First-principles data

Within rev-vdW-DF2, CHOH adsorbed on the Ir(211) surface with 1.6 preadsorbed Cp ligands per nm² (supercell area of 1.82 nm²) is found to have a shortest C-Ir distance (adsorbate C, surface Ir) of 2.08 Å, a C–H bond length in the adsorbate of 1.10 Å, a C–O bond length in the adsorbate of 1.37 Å and an O–H bond length in the adsorbate of 0.99 Å.